With PBE0-D3(BJ)//ωB97X-D3(BJ), we obtain for the gas-phase dissociative electron attachment e⁻ + GeCl2(OEt) → GeCl(OEt)⁻ + Cl (remark: not checked against measurements) a 0 K thermochemical threshold energy of 1.10 eV. With CCSD(T)//ωB97X-D3(BJ), we obtain for the gas-phase dissociative electron attachment e⁻ + SiI(NMe2) → SiI⁻ + NMe2 (remark: not checked against measurements) a 0 K thermochemical threshold energy of 2.42 eV. Calculations on the gas-phase dissociative ionization e⁻ + Co(C2Me2)(CO)(NO) → Co(C2Me2)(NO)⁺ + CO + 2 e⁻ (C2Me2: 2-butyne) with r2SCAN-D4//ωB97X-D3(BJ) (remark: not checked against measurements; a ground state's spin is unsure) yield a 0 K thermochemical threshold energy of 8.90 eV. Calculations on the gas-phase dissociative ionization e⁻ + GaClBr → GaBr + Cl⁺ + 2 e⁻ with ωB97M-V//ωB97X-D3(BJ) (remark: not checked against measurements) yield a 0 K thermochemical threshold energy of 15.02 eV. With B2GP-PLYP-D3(BJ)//ωB97X-D3(BJ), we obtain for the gas-phase ion-pair formation e⁻ + InCl2(NHtBu) → InCl2⁻ + NHtBu⁺ (rearranged) + e⁻ (remark: not checked against measurements) a 0 K thermochemical threshold energy of 4.34 eV. Calculations on Ru(OAc)⁻ formation through loss of neutral OAc in DEA to gaseous Ru(OAc)2 with r2SCAN-D4//ωB97X-D3(BJ) (remark: not checked against measurements) yield a 0 K thermochemical threshold energy of 3.34 eV. Calculations on the gas-phase dissociative electron attachment e⁻ + Me2S2 → CH3SS + CH3⁻ (parent molecule: dimethyl disulfide) with ωB97M-V//ωB97X-D3(BJ) (remark: not checked against measurements) yield a 0 K thermochemical threshold energy of 2.45 eV. Calculations on the gas-phase dissociative electron attachment e⁻ + GeMe3(acac) → GeMe2(acac)⁻ (rearranged) + CH3 (acac: acetylacetonato) with PBE0-D3(BJ)//ωB97X-D3(BJ) (remark: not checked against measurements) yield a 0 K thermochemical threshold energy of 1.13 eV. Calculations on the gas-phase dissociative ionization e⁻ + BHEt2 → BEt2 + H⁺ + 2 e⁻ with B2GP-PLYP-D3(BJ)//ωB97X-D3(BJ) (remark: not checked against measurements) yield a 0 K thermochemical threshold energy of 17.91 eV. With r2SCAN-D4//ωB97X-D3(BJ), we obtain for the gas-phase dissociative electron attachment e⁻ + S(OH)2 → S(OH) + OH⁻ (remark: not checked against measurements) a 0 K thermochemical threshold energy of 1.42 eV. Calculations on the gas-phase dissociative electron attachment e⁻ + GaMe(tBu) → GaMe + tBu⁻ with ωB97M-V//ωB97X-D3(BJ) (remark: not checked against measurements) yield a 0 K thermochemical threshold energy of 1.04 eV. Calculations on the gas-phase ion-pair formation e⁻ + Zn(NHtBu)2 → Zn(NHtBu)⁻ + NHtBu⁺ (rearranged) + e⁻ with ωB97M-V//ωB97X-D3(BJ) (remark: not checked against measurements) yield a 0 K thermochemical threshold energy of 7.04 eV. Calculations on the gas-phase ion-pair formation e⁻ + Ga(CH2SiMe3)Cl2 → GaCl2⁻ + CH2SiMe3⁺ (rearranged) + e⁻ with ωB97M-V//ωB97X-D3(BJ) (remark: not checked against measurements) yield a 0 K thermochemical threshold energy of 6.53 eV. Calculations on B(PH3)⁺ formation from gas-phase BH(PH3) (e⁻ + BH(PH3) → B(PH3)⁺ + H + 2e⁻) with B2GP-PLYP-D3(BJ)//ωB97X-D3(BJ) (remark: not checked against measurements) yield a 0 K thermochemical threshold energy of 10.70 eV. Calculations on Cl⁻ production by DEA to gas-phase CoCl2(C2H4) with CoCl(C2H4) as the neutral fragment with ωB97M-V//ωB97X-D3(BJ) (remark: not checked against measurements) yield a 0 K thermochemical threshold energy of -0.56 eV. Calculations on the gas-phase dissociative electron attachment e⁻ + GeMe3(CH2tBu) → GeMe2(CH2tBu) + CH3⁻ with ωB97M-V//ωB97X-D3(BJ) (remark: not checked against measurements) yield a 0 K thermochemical threshold energy of 3.34 eV. With CCSD(T)//ωB97X-D3(BJ), we obtain for the gas-phase dissociative ionization e⁻ + GaH3(thf) → GaH2(thf) + H⁺ + 2 e⁻ (thf: tetrahydrofuran) (remark: not checked against measurements) a 0 K thermochemical threshold energy of 17.17 eV. Calculations on electron-impact ion-pair formation from gas-phase MoH(CO)3 producing MoH(CO)2⁻ and CO⁺ with B2GP-PLYP-D3(BJ)//ωB97X-D3(BJ) (remark: not checked against measurements; a ground state's spin is unsure) yield a 0 K thermochemical threshold energy of 13.91 eV. With PBE0-D3(BJ)//ωB97X-D3(BJ), we obtain for the gas-phase dipolar dissociation AlH(NiPr2) + e⁻ → AlH⁻ + NiPr2⁺ (rearranged) + e⁻ (remark: not checked against measurements) a 0 K thermochemical threshold energy of 7.29 eV. Calculations on the gas-phase dissociative electron attachment e⁻ + GaCl(OEt) → GaCl⁻ + OEt with PBE0-D3(BJ)//ωB97X-D3(BJ) (remark: not checked against measurements; a structure keeps a stray imaginary mode) yield a 0 K thermochemical threshold energy of 1.11 eV. With B2GP-PLYP-D3(BJ)//ωB97X-D3(BJ), we obtain for the gas-phase ion-pair formation e⁻ + InMe2(dmp) → InMe(dmp)⁺ + CH3⁻ + e⁻ (dmp: 3-dimethylaminopropyl) (remark: not checked against measurements) a 0 K thermochemical threshold energy of 7.65 eV. With r2SCAN-D4//ωB97X-D3(BJ), we obtain for the electron-induced dipolar dissociation of gaseous IrHCl2 into Cl⁻ and IrHCl⁺ (remark: not checked against measurements) a 0 K thermochemical threshold energy of 9.47 eV. Calculations on the gas-phase ion-pair formation e⁻ + InMe2(Me-amd) → InMe2⁺ + Me-amd⁻ + e⁻ (Me-amd: N,N'-dimethylacetamidinato) with B2GP-PLYP-D3(BJ)//ωB97X-D3(BJ) (remark: not checked against measurements) yield a 0 K thermochemical threshold energy of 7.79 eV. Calculations on the gas-phase dissociative ionization e⁻ + MoOCl(OiPr) → MoO(OiPr)⁺ + Cl + 2 e⁻ with PBE0-D3(BJ)//ωB97X-D3(BJ) (remark: not checked against measurements) yield a 0 K thermochemical threshold energy of 11.84 eV.